{"compound": "Zn2(BO3)(OH)", "space_group": "P2_1, #4", "method": "DFT (r2SCAN)", "nearest neighbours (H–O) [Å]": 0.98, "nearest neighbours (B–O) [Å]": 1.37, "nearest neighbours (Zn–O) [Å]": 1.93}
{"compound": "YCu3S3", "space_group": "P-31m", "method": "DFT (r2SCAN)", "electronic permittivity": 8.84, "ionic permittivity": 6.29, "refractive index": 2.97, "birefringence": 0.171, "reflectance below the gap": 0.247, "electronic polarisability [Å³ per formula unit]": 21.1}
{"compound": "FeS", "space_group": "Cmme, #67", "system": "T = 300 K", "method": "r2SCAN+rVV10", "lattice thermal conductivity within one 100 nm grain (a) [W/(m K)]": 12, "lattice thermal conductivity within one 100 nm grain (b) [W/(m K)]": 12, "lattice thermal conductivity within one 100 nm grain (c) [W/(m K)]": 1.3}
{"compound": "C14 TaCo2", "space_group": "P63/mmc", "system": "at 600 K", "method": "DFT (r2SCAN)", "remark": "metallic, and in good metals electrons carry most of the heat; the lattice part leaves out scattering by electrons, so may be too high", "lattice thermal conductivity (a) [W/(m K)]": 3.9, "lattice thermal conductivity (b) [W/(m K)]": 3.9, "lattice thermal conductivity (c) [W/(m K)]": 4.0}
{"compound": "T′-La2PdO4", "method": "DFT (r2SCAN)", "formation energy [eV per atom]": -2.8}
{"compound": "Li2O2", "space_group": "P-6m2, #187", "method": "DFT (r2SCAN)", "mean on site force constant (Li) [N/m]": 76, "mean on site force constant (O) [N/m]": 195}
{"compound": "gamma-CoV2O6", "method": "r2SCAN+U", "rms displacement at 298 K (Co, a) [Å]": 0.085, "rms displacement at 298 K (Co, b) [Å]": 0.074, "rms displacement at 298 K (Co, c) [Å]": 0.068, "rms displacement at 298 K (V, a) [Å]": 0.071, "rms displacement at 298 K (V, b) [Å]": 0.065, "rms displacement at 298 K (V, c) [Å]": 0.069}
{"compound": "Ca3YRhO6", "space_group": "R-3c, #167", "method": "hybrid DFT (HSE06)", "electronic permittivity": 4.17, "refractive index": 2.04, "birefringence": 0.168, "reflectance below the gap": 0.117, "electronic polarisability [Å³ per formula unit]": 17.1}
{"compound": "Ca2MgNpN4", "space_group": "I4/mmm", "system": "at 300 K", "method": "DFT (r2SCAN)", "frequency below which heat is carried (50%) [cm-1]": 61, "frequency below which heat is carried (90%) [cm-1]": 259}
{"compound": "HgCdO2", "space_group": "C2/m", "method": "DFT (r2SCAN)", "mean phonon frequency (Hg) [cm-1]": 94, "mean phonon frequency (Cd) [cm-1]": 128, "mean phonon frequency (O) [cm-1]": 391}
{"compound": "Cu3ScO6", "space_group": "Cmmm", "method": "DFT (r2SCAN)", "nearest neighbours (Cu–O) [Å]": 1.80, "nearest neighbours (Sc–O) [Å]": 2.11}
{"compound": "Mg2InNbN4", "space_group": "Pmn2_1, #31", "method": "DFT (r2SCAN)", "remark": "signs depend on the cell's orientation", "piezoelectric stress coefficient (e15) [C/m²]": 0.19, "piezoelectric stress coefficient (e24) [C/m²]": 0.27, "piezoelectric stress coefficient (e31) [C/m²]": 0.48, "piezoelectric stress coefficient (e32) [C/m²]": 0.40, "piezoelectric stress coefficient (e33) [C/m²]": -1.30}